DFT results

* reaction of OH⁻(aq) with the low-k SiOCH model cluster Si(OH)<sub>3</sub>-CH<sub>3</sub> that cleaves the Si–C bond, 3 extra explicit H2O, [etchant] = 1 M, associative pathway: PBE0-D3(BJ)/SMD//B3LYP-D4 (remark: this method missed its lab check) Gibbs free energy of the reactant complex relative to the separated reactants at 25 °C 0.1 kJ/mol, ΔG‡(TS1) vs. separated reactants (Si–O formation, 25 °C) 56.5 kJ/mol, free energy of the adduct intermediate relative to the isolated reactants at 25 °C 44.0 kJ/mol, Gibbs free energy change ΔG on going from the separated reactants to the second TS (Si–C scission and hydrogen transfer) at 25 °C 127.6 kJ/mol, relative Gibbs energy of the post-reaction complex (25 °C, separated reactants as zero) -93.5 kJ/mol
* ZrO<sub>2</sub> (P4<sub>2</sub>/nmc), Pt<sub>Zr</sub>: HSE06 (remark: a further charge may be stable) lower end of the stable charge-state range -4 e
* MoC (P-6m2), Ru diffusion via vacancies, at a Mo lattice site with a paired Mo vacancy, rich limits bounded by the pure elements or by spontaneously forming vacancies, no competing compounds included: r2SCAN (remark: this method missed its lab check; diffusion in real samples may be far faster) Q with thermal equilibrium vacancies (Mo-rich limit) 9.03 eV, Q with thermal equilibrium vacancies (C-rich limit) 8.60 eV
* gaseous TiF(OH)3, name: fluorotrihydroxotitanium: CCSD(T)//ωB97X-D3(BJ) (remark: not checked against measurements) first vertical ionization energy 12.13 eV, adiabatic ionization energy (AIE) 10.91 eV, electron affinity (adiabatic) 0.62 eV